PtEr$_{2}$ [#62]; r²SCAN; mean interband ε2 from 800 to 2500 nm: 28
Ra2YbAg5S6 [C2/m]; r²SCAN; calculated band gap with spin-orbit coupling: 0.00 eV
PtSi$_{2}$ [#12]; r²SCAN; calculated band gap: 0.00 eV
Ca3Mg2Cu2As4 [P-3m1]; r²SCAN; hole mass (in the ab plane): 0.19 m_e; hole mass (along c): 13 m_e